Calculated properties

compound; space group; functional; remark; energy of mixing from Zr6MnAu and Zr6MnCu in the Cmmm structure [meV/atom]
orthorhombic Zr₁₂Mn₂CuAu; No. 65; WC; doubtful: it includes the strain energy of another functional's geometry; 4.656